Simulation summary

* orthorhombic FrCs3Br4Cl4 [Amm2]: DFT-PBEsol average distance between Cs and its 5 nearest neighbours 3.436 Å